Crystal; Case; Method; Remark; Result
SrO-terminated (001) face of tetragonal SrTiO3, bare to begin with, after each of 5.0 O per nm² is replaced by 2 F; surface area of 1.21 nm² per cell; r²SCAN+rVV10; "a rebuilt layer, which a real surface needn't reach; from a provisional projection"; "mean ICOHP of the intact back bonds to O before the modification (surface Sr bonded to 4 F of the added atoms) -0.59 eV; mean ICOHP of the intact back bonds to O after the modification (surface Sr bonded to 4 F of the added atoms) -0.54 eV"
hexagonal La2O3(0001), originally bare, with an adsorbed HBr density of 11.6 nm⁻²; surface area of 1.20 nm² per cell; r²SCAN+rVV10; "a rebuilt layer, which a real surface needn't reach; from a provisional projection"; "mean ICOHP of the intact back bonds to O before the modification (surface La bonded to 2 Br of the added atoms) -3.48 eV; mean ICOHP of the intact back bonds to O after the modification (surface La bonded to 2 Br of the added atoms) -3.73 eV"
hydroxylated MgO(111) with 1.1 of its 13.1 bridging OH groups per nm² replaced by F; surface area of 0.92 nm² per cell; r²SCAN+rVV10; from a provisional projection; "mean ICOHP of the intact back bonds to O before the modification (surface Mg bonded to 1 F of the added atoms) -1.42 eV; mean ICOHP of the intact back bonds to O after the modification (surface Mg bonded to 1 F of the added atoms) -1.43 eV"